At the WC level, neutral antisite Li on the Sb sublattice in Rb2Li4SbBi in Pmm2, no. 25 (32-atom cell, from the pure elements) (remark: doubtful: it includes the strain energy of another functional's geometry) shows a defect formation enthalpy ΔHf of 3.73 eV.

According to HSE06, a neutral Nb vacancy (site 4 of 5) in intermetallic TaNb14Rh in P4/mmm, no. 123 (32-atom cell, from the pure elements) (remark: doubtful: it includes the strain energy of another functional's geometry) has a defect formation enthalpy ΔHf of 2.28 eV.

At the PBEsol level, a neutral Bi vacancy in intermetallic PdNiIn2Bi in P3m1, no. 156 (30-atom cell, from the pure elements) shows a defect formation enthalpy ΔHf of 0.75 eV.

At the AM05 level, a neutral Ag vacancy (site 2 of 4) in intermetallic Ag5Cu3 in Cm, no. 8 (32-atom cell, Cu-rich) (remark: doubtful: it includes the strain energy of another functional's geometry) shows a defect formation enthalpy ΔHf of 1.72 eV.

According to PET-OMat-S (machine-learned potential), a neutral Nb vacancy (site 1 of 3) in Nb3Mo3Al2C4 in P3m1 (48-atom cell, from the pure elements) (remark: doubtful: the cells may differ in a second way, such as a distortion that only some of them made, so their differences needn't come from the stated change) has a defect formation enthalpy ΔHf of 3.41 eV.

According to HSE06, a neutral Lu self-interstitial in lutetium(III) fluoride in Pm-3m, no. 221 (32-atom cell, Lu-rich) has a defect formation enthalpy ΔHf of 4.45 eV.

According to PBEsol, a neutral La vacancy (next to 7 Pt) in intermetallic La4Pt3Au in Pmm2, no. 25 (32-atom cell, from the pure elements) has a defect formation enthalpy ΔHf of 3.20 eV.

According to HSE06, a neutral O vacancy (site 2 of 2) in SrLaAs2O8 in I-4, no. 82 (24-atom cell, from the pure elements) (remark: doubtful: it includes the strain energy of another functional's geometry) has a defect formation enthalpy ΔHf of -3.28 eV.

At the PBEsol+D3(BJ) level, a neutral Se vacancy (site 4 of 6) in MgZnSe2 (magnesium zinc selenide) in P3m1, no. 156 (36-atom cell, from the pure elements) (remark: doubtful: it includes the strain energy of another functional's geometry) shows a defect formation enthalpy ΔHf of 3.91 eV.

At the r2SCAN+D3(BJ) level, a neutral Se vacancy (site 2 of 6) in Ga8TeSe6S in P3m1 (48-atom cell, from the pure elements) shows a defect formation enthalpy ΔHf of 3.35 eV.

At the r2SCAN level, a neutral O vacancy (site 3 of 3) in Sc5NO5 in C2/m, no. 12 (33-atom cell, from the pure elements) shows a defect formation enthalpy ΔHf of 7.02 eV.

According to AM05, neutral antisite Zn on the Sn sublattice in BeZnSn2As4 (beryllium zinc tin arsenide) in I-42m, no. 121 (32-atom cell, from the pure elements) (remark: doubtful: it includes the strain energy of another functional's geometry) has a defect formation enthalpy ΔHf of 1.09 eV.

At the BEEF-vdW level, a neutral Au self-interstitial in intermetallic HfAuAl in P6_3/mmc, no. 194 (36-atom cell, from the pure elements) (remark: doubtful: it includes the strain energy of another functional's geometry) shows a defect formation enthalpy ΔHf of 3.59 eV.

At the r2SCAN+SOC level, neutral antisite Hf on the Ti sublattice in intermetallic Hf2Ti2Al3 in Cmmm, no. 65 (28-atom cell, from the pure elements) (remark: doubtful: it includes the strain energy of another functional's geometry) shows a defect formation enthalpy ΔHf of 0.04 eV.

At the PBEsol level, a neutral In vacancy (next to 2 As, 1 P and 1 Sb) in In8PAs6Sb in Pmm2, no. 25 (32-atom cell, from the pure elements) (remark: doubtful) shows a defect formation enthalpy ΔHf of 2.38 eV.

According to MS1, a neutral Cd vacancy (site 1 of 3) in Cd5ZnS3Se3 in R3, no. 146 (24-atom cell, from the pure elements) (remark: doubtful: it includes the strain energy of another functional's geometry) has a defect formation enthalpy ΔHf of 3.37 eV.